{"compound": "CdSn2ZnO4", "space_group": "I4mm", "method": "PBE+D3(BJ)", "enthalpy of formation [eV/atom]": -1.10}
{"compound": "titanium(IV) oxide(B)", "space_group": "C2/m", "method": "SCAN", "remark": "doubtful: it includes the strain energy of another functional's geometry", "enthalpy of formation [eV/atom]": -3.39, "lab value": "TiO2 (phase not stated): formation enthalpy -939.7 kJ/mol (298.15 K)"}
{"compound": "In5P2As2Sb", "space_group": "Imm2", "method": "DFT-PBEsol", "enthalpy of formation [eV/atom]": -0.15}
{"compound": "TiMg7", "space_group": "Fm-3m", "method": "DFT-PBEsol", "remark": "doubtful: it includes the strain energy of another functional's geometry", "enthalpy of formation [eV/atom]": 0.10}